DFT results

compound; space group; case; functional; specific surface energy [J m⁻²]
tetragonal ZnNaP (100); P4/nmm, #129; 10.0 Å slab; PBEsol; 0.62